{"compound": "MgIn2SnAs4", "space_group": "#121", "system": "Zn replacing Mg, 1/4 substitution", "method": "r2SCAN", "energy of substitution [eV]": 0.73}
{"compound": "Ca2MgPd3Sb4", "space_group": "#115", "system": "neutral Ca self-interstitial, 30-atom simulation cell, with respect to the elemental phases", "method": "PBEsol", "formation energy [eV]": 0.81}
{"compound": "Co4PtAl5", "space_group": "#123", "method": "r2SCAN", "bulk modulus B0 [GPa]": 200}
{"compound": "Ti6WIr5", "space_group": "#65", "system": "neutral Ir vacancy (site 1 of 3), supercell size: 36 atoms", "method": "r2SCAN", "remark": "doubtful: the result may have an error that comes from the set-up or the analysis", "mean outward displacement of first-shell atoms from the defect site [Å]": -0.048}
{"compound": "La3Pd", "system": "(100) surface slab, film thickness ~7 Å", "method": "vdW-DF-cx", "N(E) within ~0.2 eV of EF [states/eV per atom]": 1.286}
{"compound": "Mg2ZrRh", "space_group": "#12", "system": "neutral Zr vacancy, supercell size: 32 atoms", "method": "PBEsol", "N(E) within ~0.4 eV of EF [states/eV per atom]": 0.606}
{"compound": "(010) ordered Ga0.5Al0.5N surface", "space_group": "#33", "system": "6.3 Å thick layer", "method": "r2SCAN", "ionisation energy [eV]": 6.03}
{"compound": "FeSi-type ruthenium monosilicide", "space_group": "#198", "system": "S replacing Ru, 1/16 substitution", "method": "r2SCAN", "lattice parameter a [Å]": 4.715, "average of the 13 shortest interatomic distances from the doping site [Å]": 2.767, "change in cell volume per atom [%]": 0.603}